Calculated properties

crystal & case & method & remark & result \\
\hline
the aqueous cleavage of the Ga-N bond of Ga(OH)2(H2O)-NH2 (a cluster model of GaN) by water & 3 further explicit waters, in pure water, hydrolysis & ωB97M-V/C-PCM//B3LYP-D4 & this method missed its lab check; includes the metal's uptake of water; the metal may hold too few waters & Gibbs free energy of the reactant complex relative to the separated reactants at 25 °C 7.2 kJ/mol; ΔG(separated reactants → TS) at 25 °C for Ga–N rupture 39.5 kJ/mol; ΔG of the product complex vs. separated reactants (25 °C) 3.7 kJ/mol \\
aqueous cleavage of the As-O bond of As(OH)2-OAs(OH)2 (a cluster model of the native oxide of a III-V compound of As) by HCl & reactants plus 3 explicit H2O, preformed etchant complex conc. 1 M, direct non-adduct route & ωB97M-V/C-PCM//B3LYP-D4 & this method missed its lab check & Gibbs free energy of the reactant complex relative to the separated reactants at 25 °C 25.1 kJ/mol; ΔG‡ relative to separated reactants (As-Cl forming, As-O breaking, H transfer, 25 °C) 49.1 kJ/mol; ΔG of the product complex vs. separated reactants (25 °C) 6.3 kJ/mol \\